DFT results

We ran rev-vdW-DF2 on dmap adsorbed on Ni/Si-terminated NiSi(111) precovered with 13.0 Si per nm² (1.54 nm² cell, dmap: 1-dimethylamino-2-propoxide) (remark: this method missed its lab check on clean surfaces; the search may have missed a lower arrangement of the layer) and found that its reaction energy of formation from gaseous CH$_{4}$, H$_{2}$O, NH$_{3}$ and H$_{2}$ is 2.82 eV.

When H interstitial near the amorphous HfO$_{2}$/amorphous In$_{2}$O$_{3}$ interface (amorphous In$_{2}$O$_{3}$ layer, 0.9 Å away from interface 1, bonded to 1 oxygen when the charge is +1 and to 1 indium when it is -1, Fermi level at the top of the valence band of amorphous In$_{2}$O$_{3}$, with respect to H$_{2}$ molecules) is calculated with DFT-HSE06 (remark: one site in one model; its depth differs with its charge; not checked against measurements), the formation energy for a defect charge of -1 is 3.75 eV.